Formula; Symmetry; Method; Remark; Result
ZnInF6; R-3; DFT-PBEsol; -; "electronic DOS in a window of about ±0.2 eV centered on the Fermi energy 0.952 states/eV per atom; polycrystalline shear modulus in the Voigt-Reuss-Hill approximation 19.71 GPa; Young's modulus (Voigt–Reuss–Hill average) 42.70 GPa; C11 36.82 GPa; C12 -9.16 GPa; C13 17.47 GPa"
1T-CrS2; -; r2SCAN+D3(BJ); doubtful; cell length c 5.923 Å